Simulation summary

compound; symmetry; system; functional; remark; result
interstitial La in amorphous Al2SiO5; -; Fermi level at mid-gap; PBEsol on r2SCAN geometries; "not checked against measurements; a learned potential made the glass"; lowest-energy charge state 3 e
amorphous SiO2 with 4.1 OH/nm²; -; reaction acetone → C3H6O* (in which the surface's O-Si bond parts), 1.45 nm² cell, gas at 10 Pa; transition-state theory on ωB97M-V//r2SCAN+rVV10; "r2SCAN+rVV10 missed its lab check on sticking probabilities; one patch of a glass that a learned potential made; the slab has a lower form; with estimated vibrations"; "log10(net TOF / s⁻¹) at 150 °C, without competing reactions -13.8; log10(net TOF / s⁻¹) at 250 °C, without competing reactions -11.5; log10(net TOF / s⁻¹) at 350 °C, without competing reactions -10.0; log10(net TOF / s⁻¹) at 450 °C, without competing reactions -8.8"
bare Ru(0001); -; "reaction RuO4 → RuO3* + O* at a full inhibitor layer of benzenethiol (bound by PhSH → C6H5* + S* + ½ H2; 1.9 per nm²), 1.57 nm² cell"; optB88-vdW//r2SCAN+rVV10; "not checked against measurements; other bonds change too"; energy of the adsorbed products relative to the separated reactants -4.52 eV
Si–O scission by HF2⁻(aq) in the Si(OH)3-OGe(OH)3 cluster representing the oxide of SiGe; -; 3 further explicit waters, etchant at 1 mol/L, associative path; ωB97M-V/SMD//B3LYP-D4; this method missed its lab check; "contribution of the gas-phase electronic energy to Δ‡G at T = 25 °C -149.8 kJ/mol; solvation part of ΔG_act (continuum model, T = 25 °C) 106.6 kJ/mol; ZPE part of the Gibbs barrier (25 °C) 19.3 kJ/mol; thermal enthalpy correction to ΔG‡ (excluding ZPE) at 25 °C -8.2 kJ/mol; entropic contribution (−TΔS‡) to the Gibbs free energy of activation at 25 °C 74.7 kJ/mol"
Sm-doped polar orthorhombic ZrO2 (Pca2₁) with Sm on 6.25% of cation sites and charge-compensating vacancies on 1.56% of O sites; -; stress-free, one quasi-random Zr30Sm2O63 cell; r2SCAN+rVV10; not checked against measurements; mean electronic dielectric constant 5.00
reaction Ir(EtCp)* → Ir* + (EtCp)* on Si-terminated IrSi(011) (axes b < a < c); -; -; r2SCAN+rVV10//rev-vdW-DF2; "the same calculation in rev-vdW-DF2 missed its lab check; DFT didn't follow the whole path"; transition-state energy relative to the adsorbed reactant 3.17 eV
amorphous TiO2 with 4.1 OH/nm²; -; "reaction C4H12NSi* + H2 → C4H13NSi + H* at a full inhibitor layer of bis(dimethylamino)dimethylsilane (bound by SiMe2(NMe2)2 + H* → SiC4H12N* + C2H7N; 2.0 per nm²), 1.46 nm² cell"; r2SCAN+rVV10; "this method missed its lab check on layers' densities and losses; one patch of a glass that a learned potential made"; "energy of the adsorbed products relative to the separated reactants 0.81 eV; overall reaction energy, separated reactants to separated products 2.08 eV; E_des of the gaseous product 1.28 eV"
NiSi; Pnma, No. 62; freestanding [100]-oriented nanowire, 0.64 nm in diameter,, 14 atoms per repeat, as Ni7Si7, 300 K, current along the wire; RPBE on rescaled r2SCAN geometries; "not checked against measurements; partly reconstructed from the ideal cut; functionals differ widely on its moments"; "ballistic conductance 1.72 G₀; area-normalized ballistic conductance 0.397 ×10¹⁵ S/m²; ratio of ballistic conductance per cross-sectional area to that of the bulk 0.623; ratio of electrical conductivity to that of the bulk for a common constant relaxation time 0.194; percentage of ballistic conductance carried by majority-spin electrons 46 %"
wurtzite ZnO; P63mc; Cu on Zn's site next to interstitial Li, in its lowest form at each charge; DFT-r2SCAN; not checked against measurements; "algebraically smallest eigenvalue of Pij, the elastic dipole tensor, in the 0 charge state (positive if the crystal expands) 6.2 eV; median of the three elastic dipole tensor eigenvalues for the defect with charge 0 (positive when the crystal tends to expand) 6.4 eV; largest principal value of the elastic dipole tensor in charge state 0 (positive for lattice expansion) 10.1 eV"
amorphous gallium-zinc oxide (1:5 Ga:Zn); -; "O atom (neighbours Zn at 1.90 Å (which has 4 O), Zn at 1.94 Å (5 O), Zn at 1.97 Å (4 O); 2.48 Å from the defect) at interstitial H (charge 0; as H on metal; nearest metals Zn at 1.7 Å, Zn at 1.8 Å, Zn at 2.4 Å, Zn at 2.7 Å and Zn at 3.4 Å)"; DFT-r2SCAN; "a learned potential made the glass; the structure isn't a minimum in HSE06; this form is never the stable one in HSE06"; "s-channel spin population in the atom's projector augmented-wave sphere 0.004 electrons; p-projected spin density integrated over the atomic PAW sphere 0.143 electrons"
elementary step CH3CH2C* + * → CH3CHC* + H* on NiSi2(111) with Si termination; -; -; RPBE//rev-vdW-DF2; -; transition-state energy relative to the adsorbed reactant 0.89 eV
beta-Ga2O3; C2/m; C on O's site next to F on O's site, charge -1, on the O site with 4 Ga at 1.87 to 2.07 Å and the O site with 3 Ga at 1.84 to 1.94 Å; DFT-r2SCAN; -; "avg. Bader charge (2 Ga sites, 1.6 Å from defect center) 1.77 e; avg. Bader charge (2 O sites, 2.6 Å from defect center) -1.32 e; Ga Bader charge (one atom, 2.6 Å from the defect center) 1.78 e; avg. Bader charge (2 O sites, 2.7 Å from defect center) -1.30 e; Ga Bader charge (one atom, 3.1 Å from the defect center) 1.94 e; Ga Bader charge (one atom, 3.2 Å from the defect center) 1.66 e"